Calculated properties

| crystal | space group | system | functional | remark | result |
|---|---|---|---|---|---|
| molybdenum | Im-3m | vacancy-mediated jump of one Pt solute atom into an adjacent vacant Mo site, d = 2.73 Å, Δ(x, y, z) = (0.5, 0.5, 0.5) in fractional coordinates | RPBE + a wind-force scattering model | the same calculation in r2SCAN missed its lab check; its sign is often wrong in transition metals | wind effective charge–resistivity product K for current along the hop direction (negative if the atom is pushed with the electrons) -174 micro-ohm cm |
| the reaction SiHF* → SiH* + F* on Si-terminated PtSi(011) (axes b < a < c) | - | - | RPBE//rev-vdW-DF2 | not checked against measurements | energy of reaction with all species adsorbed separately -0.35 eV |
| a-In–Ga–Zn–O with cation ratio In:Ga:Zn = 2:1:2 | - | In atom (bonded to 6 O; 3.56 Å from the defect) at an O vacancy holding one H (charge +1; as H on metal; the missing O was bonded to 1 In, 1 Ga and 2 Zn; nearest metals Zn at 2.0 Å, Zn at 2.0 Å, Ga at 2.2 Å, In at 2.9 Å and Zn at 3.1 Å) | DFT (r2SCAN) | not checked against measurements; a learned potential made the glass; includes a lasting rearrangement of the glass; without the cell's charged background, about 0.2 eV higher per unit of positive charge; with the core hole its sign may differ | In 1s XPS binding energy shift (initial-state approximation) referenced to the mean of all In sites in the defect-free film 0.26 eV; change in the atom's initial-state In 1s binding energy on introducing the defect 0.29 eV |
| Σ13 (320)/[001] symmetric tilt CSL boundary in an fcc Ag bicrystal | - | - | DFT (r2SCAN) | not checked against measurements | work of separation W_sep to relaxed, clean crystal surfaces 1.74 J/m^2; bulk cleavage energy on the grain boundary planes 2.23 J/m^2 |
| cubic diamond (carbon) | - | substitutional indium, most stable geometry for each charge state | hybrid DFT (HSE06) | - | relaxation volume of the defect with charge -1, electron chemical potential at the VBM 16.3 Å^3; V_rel (q = -1, EF = CBM) 15.4 Å^3; linear strain dependence of the formation energy under in-plane biaxial tension on (001), defect charge -1, Fermi level pinned at the valence band edge -841 meV/%; formation energy change per unit tensile strain under [110] uniaxial stress, q = -1, EF at the valence band maximum -416 meV/% |
| an extra Au atom in amorphous As2Se3 | - | mean over cells' lowest sites | HSE06 on r2SCAN geometries | not checked against measurements; a learned potential made the glass; the guest binds to a flaw of the glass in some cells; a charge between them is left out, as it didn't stay on the guest | charge-state transition level (+3/+1) referenced to the VBM 0.12 eV |
| gallium arsenide | - | substitutional niobium on the gallium site | hybrid DFT (HSE06) | - | shortest Nb–As separation, defect charge +1 2.51 Å; Nb off-site displacement, q = +1 0.12 Å; shortest Nb–As separation, defect charge 0 2.52 Å; Nb off-site displacement, q = 0 0.08 Å |
| a-In–Ga–Zn–O with cation ratio In:Ga:Zn = 1:2:1 | - | O atom (bonded to 1 In, 2 Ga and 1 Zn; to 1 In and 2 Ga without the defect; 3.95 Å from the defect) at an O vacancy holding one H (charge +1; as H on metal; the missing O was bonded to 1 In, 1 Ga and 1 Zn; nearest metals Ga at 1.7 Å, Zn at 1.9 Å, In at 2.9 Å, Zn at 3.5 Å and Ga at 3.5 Å) | LAK on r2SCAN geometries | such values missed their lab check; a learned potential made the glass; includes a lasting rearrangement of the glass | ¹⁷O C_Q 3.87 MHz |
| a-InGaZnO4 (low density, 5.24 g/cc) | - | O atom (bonded to 2 In and 2 Zn; 3.37 Å from the defect) at interstitial H (charge +1; as a hydroxyl; nearest metals Zn at 2.5 Å, Zn at 2.6 Å, Zn at 2.6 Å, In at 2.7 Å and In at 3.2 Å) | DFT (r2SCAN) | such values missed their lab check; a learned potential made the glass; includes a lasting rearrangement of the glass | ¹⁷O C_Q -1.65 MHz; quadrupolar asymmetry parameter ηQ 0.65 |
| gas-phase formation of the bare Ga⁺ ion via e⁻ + Ga(SiH3) → Ga⁺ + SiH3 + 2e⁻ | - | - | B2GP-PLYP-D3(BJ)//ωB97X-D3(BJ) | not checked against measurements | thermochemical threshold Eth(0 K) 8.21 eV |
| gas-phase reaction Al(NEt2)3 → AlH(NEt2)2 + EtN=CHMe | - | - | r2SCAN-D4//PBE0-D3(BJ) | not checked against measurements | enthalpy change of the reaction at 298 K 147.5 kJ/mol |
| amorphous HfO2 with 6.7 OH per nm² | - | butanethiol adsorbed, 1.19 nm² cell | HSE06-D3(BJ)//r2SCAN+rVV10 | not checked against measurements; one patch of a glass that a learned potential made | adsorption energy for molecular (undissociated) adsorption, negative if favorable -1.27 eV |
| disordered RuO2 layer on Ru(0001), with 3.8 OH per nm² (a model of ruthenium's native oxide) versus amorphous SiO2 with 4.1 OH per nm² | - | initial uptake of MoCl5 after the inhibitor bis(dimethylamino)dimethylsilane (100 Pa; a full layer wherever it stays), at 10 Pa precursor | transition-state theory on rev-vdW-DF2//r2SCAN+rVV10 (no better than guessing on published processes) | this method missed its lab check on sticking probabilities; first steps on ideal surfaces, not a film's selectivity; one patch of a glass that a learned potential made; the limits are for a further step that takes 1 s or no time; the slab has a lower form; this approach missed its lab check on selectivity; uptake on oxidised Ru is rough | lower limit of log10 of the uptake rate on oxidised Ru over that on SiO2 at 250 °C 4.4; upper limit of the base-10 logarithm of the uptake rate on oxidised ruthenium relative to SiO2 at 250 °C 9.2 |
| gaseous Si(GeH3)F3⁺ | - | doublet, cation of: trifluoro(germyl)silane | ωB97X-D3(BJ) | - | Si Hirshfeld charge 0.74 e; Hirshfeld charge on the germyl ligand 0.58 e; q_Hirshfeld per F atom -0.11 e; Hirshfeld spin population ρ_spin(Si) 0.35; Hirshfeld spin population on the germyl ligand 0.48; Hirshfeld spin population on each F atom 0.06 |
| lone Cu adatom on the Zn-alloyed W(110) surface, with Zn in 25% of top-layer sites | - | - | transition-state theory on PBEsol with r2SCAN+rVV10's prefactor | not checked against measurements; the added element's arrangement is assumed | site-to-site jump frequency per path along the easiest direction at 25 °C 5200 s⁻¹; site-to-site jump frequency per path along the easiest direction at 100 °C 260000 s⁻¹; site-to-site jump frequency per path along the easiest direction at 250 °C 2.2e+07 s⁻¹; site-to-site jump frequency per path along the easiest direction at 400 °C 2.7e+08 s⁻¹ |
| non-crystalline SiO2 with 4.1 surface OH groups per square nanometer | - | (1,3-cyclohexadiene)(p-cymene)ruthenium adsorbed on a full inhibitor layer of bis(dimethylamino)dimethylsilane (bound by SiMe2(NMe2)2 + H* → SiC4H12N* + C2H7N; 2.1 per nm²), 1.45 nm² periodic slab, gas held at 10 Pa | transition-state theory on HSE06-D3(BJ)//r2SCAN+rVV10 | not checked against measurements; one patch of a glass that a learned potential made; the slab has a lower form; with estimated vibrations | lg θeq for molecular adsorption at 250 °C, with no reactions considered -7.7 |
| tetragonal BaTiO3 | P4mm | Ru on Ti's site | DFT (r2SCAN) | the perfect host is probably unstable at 0 K; the spin is unsure | N_unpaired (q = -2) 0.0; m_loc(Ru), q = +3, PAW-sphere projection 0.66 μB; m_loc(Ru), q = +2, PAW-sphere projection 1.28 μB; m_loc(Ru), q = +1, PAW-sphere projection 1.94 μB; m_loc(Ru), q = 0, PAW-sphere projection 1.42 μB; m_loc(Ru), q = -1, PAW-sphere projection 0.78 μB |
| H:Si0.5Ge0.5(100)-(2×1) with both atoms of every dimer singly H-terminated | - | O atom (in C4H12HfO4; bonded to C and Hf, and to Si of the surface) of reacted Hf(OMe)4 (inserted into a surface Ge-Si bond), coverage 0.82 × 10¹⁴ cm⁻² | r2SCAN on r2SCAN+rVV10 geometries | one random arrangement of the alloy; other products may be lower | initial-state Bader charge of O (no core hole) -1.40 e; Bader charge on O in the core-hole state, including the charge of the hole -0.83 e; adsorbate Bader electron gain in the core-hole state (overstates charge transfer) 0.20 |
| non-crystalline SiO2 on top of a single MoS2 monolayer | - | S atom (bonded to 3 Mo at 2.39 Å; 2.8 Å from the defect's centre; 1.5 Å into the monolayer MoS2 from the interface) at an O dangling bond (backed by one Si) (charge -1; 0.7 Å into the amorphous SiO2 from the interface) in a stack | r2SCAN ΔSCF on HSE06+D3(BJ) geometries | atoms' shifts narrowly missed their lab check; one small model of the interface | core-level S 2p binding-energy shift (relative to the mean line inside the monolayer MoS2 without the defect) -0.48 eV |
| a-In–Ga–Zn–O with cation ratio In:Ga:Zn = 2:1:1 | - | O atom (bonded to 2 In and 1 Zn; 3.47 Å from the defect) at an O vacancy holding one H (charge -1; as H on metal; the missing O was bonded to 1 In, 1 Ga and 2 Zn; nearest metals In at 1.8 Å, Zn at 2.0 Å, Zn at 2.3 Å, Ga at 2.7 Å and Ga at 3.5 Å) | DFT (r2SCAN) | such values missed their lab check; a learned potential made the glass; it may ionize in a larger cell; metals trap two of the electrons, and in HSE06 such forms are almost never as stable as charge +1 | ¹⁷O C_Q 4.43 MHz; quadrupolar asymmetry parameter ηQ 0.11 |
| the Σ75 (7-51)[11-2] symmetric tilt grain boundary in CsCl-type RhAl | - | - | DFT (PBEsol) | not checked against measurements | grain boundary energy 1.609 J/m^2 |
| aluminum nitride | - | substitutional indium on the aluminum site, neutral defect, directionally averaged | HSE06 (partly with r2SCAN force constants) + T-matrix and Boltzmann transport | the same calculation in r2SCAN missed its lab check | κ_lat(300 K) at a defect concentration of 1×10¹⁷ cm⁻³ 338 W m⁻¹ K⁻¹; κph (T = 300 K, n_def = 1 × 10¹⁸ cm⁻³) 324 W m⁻¹ K⁻¹; κph (T = 300 K, n_def = 1 × 10¹⁹ cm⁻³) 262 W m⁻¹ K⁻¹; lattice contribution to the thermal conductivity at 300 K with 1 × 10²⁰ defects per cm³ 139 W m⁻¹ K⁻¹; κph (T = 300 K, n_def = 1 × 10²¹ cm⁻³) 43.0 W m⁻¹ K⁻¹ |
| reaction SiBr* + H* → HBr* + Si* on Si-terminated C54-TiSi2(111) | - | - | harmonic transition-state theory on rev-vdW-DF2 | this method missed its lab check on barriers; only an estimate, as no saddle converged | log10 of the forward rate constant in s⁻¹ at 200 °C, per site at unit coverages -1.9; log10 of the forward rate constant in s⁻¹ at 300 °C, per site at unit coverages 0.8; log10 of the forward rate constant in s⁻¹ at 400 °C, per site at unit coverages 2.7 |
| silicon | Fd-3m | (111) cleavage with Mg replacing Si atoms at the fracture plane, Γ_Mg = 1.95 nm⁻² (1 per 4 primitive 2D cells), cell charge q = 0, cleavage between atomic planes spaced by 2.36 Å, pre-cleavage state with Mg in the host | DFT (r2SCAN) | - | net Bader charge of magnesium 1.42 e; closest Mg-Si contact 2.499 Å; out-of-plane expansion at the sheet 0.18 Å |